Computed values

tetragonal IrGa4Al (space group I4/mcm), -3.6% biaxial strain in the (001) plane by optB88-vdW -> computed band gap 0.00 eV
monoclinic LiFeBr2I2 (space group C2), +0.75% biaxial strain in the (001) plane by PBEsol (remark: doubtful) -> hole mass (harmonic mean over directions) 1.584 m_e